Simulation summary

1. CaYCuSe3 (calcium yttrium copper selenide) [Cmcm]: r²SCAN+SOC (remark: doubtful: it includes the strain energy of another functional's geometry) heat of formation -1.7 eV/atom
2. Ga3BN2P2 [P-4m2]: DFT-r2SCAN electron effective mass m* 0.19 m0